Calculated properties

formula  space group  case  functional  remark  result
KSmGeSe4  P21  (100) surface, against: water  r2SCAN+rVV10  4f levels left out  semilocal ionisation potential IP = E_vac − EV 6.05 eV; semilocal electron affinity χ = E_vac − EC 4.02 eV
NaLaTiO4  Cmc2_1  -  HSE  -  net magnetic moment μ 0.00 Bohr magnetons per atom
CaCuF5  C2/c  -  r²SCAN  -  largest atomic magnetic moment 1.19 μ_B; spontaneous magnetization 0.00 T; energy of the lowest non-ferromagnetic order relative to the ferromagnetic state -104 meV per magnetic atom
KAu  Pm-3m  -  r²SCAN  -  D_calc 6.48 g/cc; energy relative to competing phases 32 meV/atom; cohesive energy 2.44 eV atom⁻¹; Fermi-level density of states 0.02 per eV per atom
B2 TmCd  -  -  RPA on RPBE's orbitals, for r2SCAN's lowest face  -  surface energy γ (RPA) 1.24 J/m²
CdZn2Te3  Cc  -  HSE  -  calculated Eg 2.00 eV
YBi3O6(10-11) surface  R-3  -  r²SCAN  -  specific surface energy 0.45 J/m²
GaPSe2S2  P2_1/c  -  r2SCAN+rVV10  -  formation energy per atom -0.42 eV atom⁻¹
Hf5Te  C2/m  (001) surface  r²SCAN  -  specific surface energy 1.07 J/m²
ErCuPb  P6_3mc  -  r²SCAN  4f levels left out  calculated Eg 0.00 eV
Ta2CrB2  P4/mbm  -  r2SCAN+rVV10  -  bulk elastic modulus 300 GPa
Ba8CoNb7O28  Cm  -  r²SCAN  -  volume 20.1 Å³/atom
Y2ScN3  P-3m1  H interstitial (H_{i})  the study of a defect in HSE06 (with r2SCAN's lattice and size correction)  -  HSE06 defect formation energy of interstitial hydrogen in the +1 charge state (Fermi level at the VBM, H2 gas reservoir) -0.26 eV
CaY2O4  Fd-3m  -  DD-r2SCANH with spin-orbit coupling  -  offset of the lowest direct gap above the band gap computed with DD-r²SCANH 0.10 eV
Ti2VO5  Cc  -  r2SCANh  -  net magnetic moment μ 0.00 Bohr magnetons per atom
Cu2Al2TeS3(20-1) surface  C2  -  r²SCAN  -  specific surface energy 0.48 J/m²